Computed values

According to r2SCAN, KClO3 (space group Pnma, no. 62) has a heat of formation of -0.81 eV/atom. Experimentally, KClO3 (P21/m) has a formation enthalpy of -397.73 kJ/mol (298.15 K). At the r2SCAN level, cryolite-type Na3LuF6 (space group P21/c) shows a total magnetic moment per atom of 0.00 Bohr magnetons per atom.